[rev-vdW-DF2//r2SCAN+rVV10] (2×1)-reconstructed Ge(100) with one H on every dimer atom after H→Br exchange of 6.3 per nm², A = 1.28 nm² per surface cell (remark: r2SCAN+rVV10 missed its lab check on level shifts): shift of the vacuum level from the unmodified surface (against the potential deep in the slab) = 1.13 eV
[RPBE//r2SCAN+rVV10] slab of GaN(0001) passivated with NH2 on ¾ of its uppermost Ga atoms and NH3 on the remaining ¼, after one-for-one replacement of NH2 by Br to a coverage of 5.7 Br/nm², A = 1.05 nm² per surface cell (remark: a rebuilt layer, which a real surface needn't reach; the polar slab has an unscreened field): shift of the vacuum level from the unmodified surface (against the potential deep in the slab) = 1.74 eV